DFT results

When ordered Ba0.25Sr0.5Ca0.25Te [P2/m] is calculated with hybrid DFT (HSE06), the calculated minimum direct energy gap is 2.377 eV.
When SrCuH3 [Cmc21] (at 5 GPa) is calculated with hybrid DFT (HSE06), the calculated minimum direct energy gap is 2.181 eV.
When ordered Cd0.75Hg0.25S0.75Te0.25 [Pmm2] is calculated with GW (G0W0@HSE06), the calculated minimum direct energy gap is 1.131 eV.
When NaGaSSe [I212121] is calculated with HISS, the calculated minimum direct energy gap is 3.857 eV and the hole conductivity effective mass (directional harmonic mean) is 0.593 m_0.
We ran hybrid DFT (HSE06) on Cu2SiSe3 [Imm2] (remark: doubtful) and found that its calculated minimum direct energy gap is 0.650 eV.
When ordered AlP0.5Sb0.5 [P3m1] (uniaxial strain ε = +1.5% along [11-20]) is calculated with TM, the calculated minimum direct energy gap is 0.376 eV.
When BaCO3 [Imm2] is calculated with B3PW91, the calculated minimum direct energy gap is 6.416 eV.
We ran DFT-PBEsol on LiLu2TaO6 [P21/c] (constrained to the LiLa2TaO6 lattice) and found that its calculated minimum direct energy gap is 3.927 eV.
When ordered Cd0.6Hg0.4S0.8Te0.2 [Imm2] (at 4 GPa) is calculated with hybrid DFT (HSE06), the calculated minimum direct energy gap is 0.860 eV.
We ran MN15-L on MgSe2 [R-3m] and found that its calculated minimum direct energy gap is 1.161 eV.
We ran B3PW91 on K2NiF4-type Ca2SiO4 (+1.5% shear deformation between [001] and [100]) and found that its calculated minimum direct energy gap is 7.238 eV.
When CsRbLi4I6 [C2/m] is calculated with DFT (r2SCAN), the calculated minimum direct energy gap is 4.327 eV.
When Au2ZnSiS2Te2 [C2] is calculated with B3LYP, the calculated minimum direct energy gap is 1.819 eV.
When CuAu2AsS4 [I-42m] is calculated with hybrid DFT (HSE06) (remark: doubtful), the calculated minimum direct energy gap is 0.247 eV.
We ran SOGGA11-X on Cd2GaPN4 [Pmn21] and found that its calculated minimum direct energy gap is 4.012 eV.
We ran hybrid DFT (HSE06) on BiTlF6 [R-3] (-1.2% equibiaxial strain in (10-10)) and found that its calculated minimum direct energy gap is 4.391 eV.